Simulation summary

Sc,Ta-codoped polar orthorhombic HfO₂ (Pca2₁) with 6.25% Sc and 6.25% Ta on the cation sites, stress-free, one quasi-random Hf28Sc2Ta2O64 cell
functional: r2SCAN meta-GGA
remark: not checked against measurements
calculated electronic band gap (counting any defect levels): 4.26 eV

clean TiN(100), reaction [C5H7O2]* + Ru(C6H6)(chd) → [C5H7O2]Ru(C6H6)* + chd (Ru(C6H6)(chd) = (benzene)(1,3-cyclohexadiene)ruthenium) at a full inhibitor layer of acetylacetone (enol) (bound by Hacac → C5H7O2* + ½ H2; 3.4 per nm²), less one molecule per cell,, 1.78 nm² cell
functional: rev-vdW-DF2//r2SCAN+rVV10
remark: not checked against measurements
ΔE, separated reactants → adsorbed products: 1.07 eV

interface model of orthorhombic Hf₀.₅Zr₀.₅O₂(100) on a-SiO₂, Zr atom (bonded to 7 O at 2.09 to 2.64 Å and 1 H at 2.15 Å; bonded to the added H; 3.6 Å into the orthorhombic Hf0.5Zr0.5O2 from the interface) at interstitial H (charge -1; 4.1 Å into the orthorhombic Hf0.5Zr0.5O2 from the interface) in a stack
functional: r2SCAN ΔSCF on HSE06 geometries
remark: atoms' shifts narrowly missed their lab check; one small model of the interface; the alloy is an ordered stand-in
ΔBE (Zr 3d, same atom, with defect minus without): -0.17 eV

surface reaction SiHOH_ads → OH_ads + SiH_ads over Mo(110)
functional: r2SCAN+rVV10//rev-vdW-DF2
remark: not checked against measurements
ΔE of reaction with adsorbates at infinite separation: -0.35 eV

Al_Si substitutional defect at the coincidence interface formed by the Si-terminated (111) surfaces of CoSi₂ and zinc-blende SiC, substituting on the most open Si site, one solute atom per 1.10 nm², matched at 9:13 surface cells, rotated by 13.9°, SiC strained by 1.5% and 1.5%
functional: r2SCAN meta-GGA
remark: not checked against measurements; an idealized interface, with no sites tried inside the SiC
energy of the segregated solute minus that of the solute on a substitutional site in bulk CoSi₂: 0.57 eV

dihafnium silicide (#140), off-center O on the Si site
functional: LAK + defect scattering theory
remark: not checked against measurements
average residual resistivity per at.% over crystal directions, dilute limit: 52.5 μΩ cm per at.%

the reaction NH2NH* → NH2N* + H* on N-terminated ε-TaN(10-11)
functional: r2SCAN+rVV10//rev-vdW-DF2
remark: not checked against measurements
ΔE of reaction with adsorbates at infinite separation: -0.84 eV

a free-standing (111) film of 5 cation layers cut from polar orthorhombic (Pca21) Hf0.5Zr0.5O2, polar axis c, Hf and Zr in alternate planes, with 1 × (F⁻ added on the positive face and O replaced by F on the negative face) per 45 Å² cell
functional: PBEsol on r2SCAN+rVV10 geometries
remark: not checked against measurements
γ_surf (mean of both faces, relative to the crystal and free HF and H2O at 0 K): 0.81 J m⁻²
E_rel w.r.t. bulk monoclinic P21/c, HF(g) and H₂O(g) at 0 K: 284.6 meV per cation
parent-crystal ΔE vs. bulk monoclinic (P21/c): 55.2 meV per cation
ΔE_rxn per surface charge pair for bare slab + HF → modified slab + H₂O: -3.062 eV
vacuum level difference between the polar faces (positive minus negative): 0.44 eV

Cl-atom loss on electron ionization of gaseous RuCl₂ (products: RuCl⁺ + Cl + 2 e⁻)
functional: r2SCAN-D4//ωB97X-D3(BJ)
remark: not checked against measurements
thermochemical onset at 0 K: 12.27 eV

WC (P-6m2), interstitial H, most stable site, H next to 3 W and 6 C, H taken from H2 gas
functional: r2SCAN meta-GGA
remark: not checked against measurements
solution energy without ZPE correction: 0.60 eV
E_sol (with ZPE): 0.75 eV

gas-phase reaction Ru(acac)3 + H2O → Ru(OH)(acac)2 + Hacac, acac: acetylacetonato
functional: ωB97M(2)//PBE0-D3(BJ)
remark: not checked against measurements; the saddle lies below the separated products; the barrier from the reactants' complex may be much higher
ΔH^‡ at 298 K for one step, referenced to isolated reactants: 93.9 kJ mol⁻¹

bare monoclinic HfO2(-111), reaction Hf* + Hhfac(g) → Hf(hfac)* + H* (on O) at a top Hf atom (originally bonded to 6 O), 1.31 nm² cell
functional: ωB97M-V//r2SCAN+rVV10
remark: not checked against measurements
reaction energy of the ligand's uptake: -3.35 eV

ZrO₂ in the polar orthorhombic Pca2_1 structure with Al replacing 12.5% and Ge replacing 6.25% of the cations, charge-balanced by vacancies on 3.12% of the O sites, stress-free, one quasi-random Zr26Al4Ge2O62 cell
functional: r2SCAN meta-GGA
remark: not checked against measurements; the polar phase is strongly distorted; uncertain, as one strain is very soft
BH: 120 GPa
GH: 50 GPa

unimolecular decomposition of the free PtOCl₂ cation to O + PtCl₂⁺
functional: ωB97M-V//ωB97X-D3(BJ)
remark: not checked against measurements
E_diss at 0 K: 2.87 eV

clean NiAl(110), F atom (bonded to C; one of 6 alike) of intact adsorbed hexafluoroacetylacetone (enol), coverage 1.08 per nm²
functional: PBEsol ΔSCF on r2SCAN+rVV10 geometries
remark: its lab check passed, but had no case like this
Fermi-referenced F 1s XPS binding energy calibrated to a single measured peak: 687.50 eV

amorphous indium gallium zinc oxide with an atomic ratio of In:Ga:Zn = 5:1:3, Zn atom (bonded to 4 O; 3.74 Å from the defect) at an O vacancy holding two H (charge 0; as two H on metals; the missing O was bonded to 3 In and 1 Ga; nearest metals Ga at 1.9 Å, In at 2.3 Å, In at 2.3 Å, In at 2.4 Å and In at 3.5 Å)
functional: HSE06 on r2SCAN geometries
remark: such values missed their lab check; a learned potential made the glass; the sign means little, as η is near 1
⁶⁷Zn NMR quadrupolar coupling parameter C_Q: 16.0 MHz